Computed values

r2SCAN+rVV10//rev-vdW-DF2 predicts that rhombohedral RhF3 (R-3c, #167) (remark: not checked against measurements) has a harmonic free energy of formation at 200 °C (from solid Rh and F2 gas at 1 bar) of -1.510 eV/atom, a harmonic free energy of formation at 300 °C (from solid Rh and F2 gas at 1 bar) of -1.446 eV/atom and a harmonic free energy of formation at 400 °C (from solid Rh and F2 gas at 1 bar) of -1.383 eV/atom.
optB88-vdW//rev-vdW-DF2 gives FeB-type TiSi (Pnma, #62) (remark: not checked against measurements) a harmonic free energy of formation at 200 °C of -0.672 eV/atom, a harmonic free energy of formation at 300 °C of -0.667 eV/atom and a harmonic free energy of formation at 400 °C of -0.662 eV/atom.
RPBE//rev-vdW-DF2 gives tetragonal Hf2Zn (I4/mmm, #139) (remark: not checked against measurements) a harmonic free energy of formation at 200 °C of -0.162 eV/atom, a harmonic free energy of formation at 300 °C of -0.160 eV/atom and a harmonic free energy of formation at 400 °C of -0.158 eV/atom.
optB88-vdW//rev-vdW-DF2 gives monoclinic Pt3Si (C2/m, #12) (remark: not checked against measurements) a harmonic free energy of formation at 200 °C of -0.469 eV/atom, a harmonic free energy of formation at 300 °C of -0.469 eV/atom and a harmonic free energy of formation at 400 °C of -0.470 eV/atom.
RPBE//rev-vdW-DF2 predicts that NbI3 (P63/mcm) (remark: not checked against measurements; has imaginary modes; open d shells are described poorly without a U) has a harmonic free energy of formation at 200 °C (from solid Nb and I2 gas at 1 bar) of -0.138 eV/atom, a harmonic free energy of formation at 300 °C (from solid Nb and I2 gas at 1 bar) of -0.080 eV/atom and a harmonic free energy of formation at 400 °C (from solid Nb and I2 gas at 1 bar) of -0.023 eV/atom.
RPBE//rev-vdW-DF2 predicts that gamma-TiH (P4_2/mmc, #131) (remark: not checked against measurements) has a harmonic free energy of formation at 200 °C (from solid Ti and H2 gas at 1 bar) of -0.107 eV/atom, a harmonic free energy of formation at 300 °C (from solid Ti and H2 gas at 1 bar) of -0.070 eV/atom and a harmonic free energy of formation at 400 °C (from solid Ti and H2 gas at 1 bar) of -0.033 eV/atom.
optB88-vdW//rev-vdW-DF2 predicts that orthorhombic PtSi (Pnma) (remark: not checked against measurements) has a harmonic free energy of formation at 200 °C of -0.591 eV/atom, a harmonic free energy of formation at 300 °C of -0.593 eV/atom and a harmonic free energy of formation at 400 °C of -0.595 eV/atom.
optB88-vdW//rev-vdW-DF2 predicts that oxyvanite (V3O5) (remark: not checked against measurements; open d shells are described poorly without a U) has a harmonic free energy of formation at 200 °C (from solid V and O2 gas at 1 bar) of -2.287 eV/atom, a harmonic free energy of formation at 300 °C (from solid V and O2 gas at 1 bar) of -2.228 eV/atom and a harmonic free energy of formation at 400 °C (from solid V and O2 gas at 1 bar) of -2.170 eV/atom.
RPBE//rev-vdW-DF2 gives trigonal TiBr2 (P-3m1, #164) (remark: not checked against measurements; has imaginary modes; open d shells are described poorly without a U) a harmonic free energy of formation at 200 °C (from solid Ti and Br2 gas at 1 bar) of -0.680 eV/atom, a harmonic free energy of formation at 300 °C (from solid Ti and Br2 gas at 1 bar) of -0.626 eV/atom and a harmonic free energy of formation at 400 °C (from solid Ti and Br2 gas at 1 bar) of -0.572 eV/atom.
r2SCAN+rVV10//rev-vdW-DF2 gives orthorhombic PtI4 (Pbca, #61) (remark: not checked against measurements) a harmonic free energy of formation at 200 °C (from solid Pt and I2 gas at 1 bar) of -0.163 eV/atom, a harmonic free energy of formation at 300 °C (from solid Pt and I2 gas at 1 bar) of -0.100 eV/atom and a harmonic free energy of formation at 400 °C (from solid Pt and I2 gas at 1 bar) of -0.038 eV/atom.
rev-vdW-DF2 gives Rh2Al9 (P21/c) (remark: not checked against measurements) a harmonic free energy of formation at 200 °C of -0.490 eV/atom, a harmonic free energy of formation at 300 °C of -0.488 eV/atom and a harmonic free energy of formation at 400 °C of -0.486 eV/atom.
r2SCAN+rVV10//rev-vdW-DF2 predicts that orthorhombic TaI5 (Pnma, #62) (remark: not checked against measurements) has a harmonic free energy of formation at 200 °C (from solid Ta and I2 gas at 1 bar) of -0.536 eV/atom, a harmonic free energy of formation at 300 °C (from solid Ta and I2 gas at 1 bar) of -0.473 eV/atom and a harmonic free energy of formation at 400 °C (from solid Ta and I2 gas at 1 bar) of -0.411 eV/atom.
r2SCAN+rVV10//rev-vdW-DF2 gives ZrSi2-type HfSi2 (remark: not checked against measurements) a harmonic free energy of formation at 200 °C of -0.582 eV/atom, a harmonic free energy of formation at 300 °C of -0.580 eV/atom and a harmonic free energy of formation at 400 °C of -0.578 eV/atom.
RPBE//rev-vdW-DF2 gives cubic TaH2 (Fm-3m, #225) (remark: not checked against measurements) a harmonic free energy of formation at 200 °C (from solid Ta and H2 gas at 1 bar) of 0.246 eV/atom, a harmonic free energy of formation at 300 °C (from solid Ta and H2 gas at 1 bar) of 0.293 eV/atom and a harmonic free energy of formation at 400 °C (from solid Ta and H2 gas at 1 bar) of 0.341 eV/atom.
RPBE//rev-vdW-DF2 gives NiAs-type VP (P63/mmc) (remark: not checked against measurements) a harmonic free energy of formation at 200 °C (from solid V and black phosphorus) of -0.774 eV/atom, a harmonic free energy of formation at 300 °C (from solid V and black phosphorus) of -0.765 eV/atom and a harmonic free energy of formation at 400 °C (from solid V and black phosphorus) of -0.757 eV/atom.
optB88-vdW//rev-vdW-DF2 gives Magnéli phase V4O7 (remark: not checked against measurements; open d shells are described poorly without a U) a harmonic free energy of formation at 200 °C (from solid V and O2 gas at 1 bar) of -2.304 eV/atom, a harmonic free energy of formation at 300 °C (from solid V and O2 gas at 1 bar) of -2.244 eV/atom and a harmonic free energy of formation at 400 °C (from solid V and O2 gas at 1 bar) of -2.185 eV/atom.